Simulation summary

HSE06 on r2SCAN geometries run on InGaZnO4 in the amorphous phase, O atom (bonded to 2 Ga and 1 Zn; 3.83 Å from the defect) at an O vacancy holding one H (charge +1; as H on metal; the missing O was bonded to 1 Ga and 2 Zn; nearest metals Zn at 1.8 Å, Zn at 2.6 Å, Ga at 3.5 Å, Zn at 3.6 Å and Zn at 3.6 Å) (remark: such values missed their lab check; a learned potential made the glass; includes a lasting rearrangement of the glass) finished: ¹⁷O QCC (C_Q) = 5.43 MHz